Computed values

zincblende gallium(III) arsenide, Ba-for-Ga substitution (Ba(Ga))
functional: DD-RSH-CAM
remark: this method missed its lab check
most positive stable charge: 1 e
minimum stable charge state: -1 e

tetragonal GeSi3 (P-4m2), Pd-for-Ge substitution (Pd(Ge)), ordered alloy
functional: r2SCAN with HSE06 band edges
remark: this method missed its lab check
most positive stable charge: 1 e